{"compound": "amorphous InGaZnO4 of low density (5.53 g/cm³)", "system": "Ga atom (bonded to 5 O; to 6 O without the defect; 3.87 Å from the defect) at an O vacancy with one H 2.7 Å away (charge -1; as H on metal; the missing O was bonded to 1 Ga and 2 Zn; the metals nearest to the vacant site are Ga at 1.4 Å, Zn at 1.8 Å, Ga at 2.9 Å, Zn at 3.4 Å and Ga at 3.7 Å)", "method": "HSE06 on r2SCAN geometries", "remark": "such values missed their lab check; a learned potential made the glass; metals trap two of the electrons, and in HSE06 such forms are almost never as stable as charge +1", "⁷¹Ga quadrupole coupling constant (C_Q) [MHz]": -28.8}
{"compound": "amorphous indium gallium zinc oxide with an atomic ratio of In:Ga:Zn = 5:1:3", "system": "Ga atom (bonded to 4 O at 1.79 to 1.87 Å), no defects, quench #5", "method": "r²SCAN", "remark": "such values missed their lab check; a learned potential made the glass", "⁷¹Ga quadrupole coupling constant (C_Q) [MHz]": 7.9, "quadrupolar asymmetry": 0.73}
{"compound": "amorphous indium gallium zinc oxide with an atomic ratio of In:Ga:Zn = 2:3:1", "system": "Ga atom (bonded to 4 O; 3.10 Å from the defect) at interstitial H (charge -1; as H on metal; nearest metals Ga at 1.6 Å, In at 2.0 Å, Zn at 3.0 Å, Ga at 3.1 Å and In at 3.5 Å)", "method": "HSE06 on r2SCAN geometries", "remark": "such values missed their lab check; a learned potential made the glass; usually not the lowest form at this charge; includes a lasting rearrangement of the glass", "⁷¹Ga quadrupole coupling constant (C_Q) [MHz]": 11.8}
{"compound": "amorphous Ga-Zn-O with Ga:Zn = 5:1", "system": "Ga atom (bonded to 4 O; 2.32 Å from the defect) at interstitial H (charge +1; as a hydroxyl; nearest metals Ga at 2.3 Å, Ga at 2.4 Å, Ga at 2.7 Å, Ga at 2.9 Å and Ga at 3.0 Å)", "method": "LAK on r2SCAN geometries", "remark": "such values missed their lab check; a learned potential made the glass", "⁷¹Ga quadrupole coupling constant (C_Q) [MHz]": 18.8}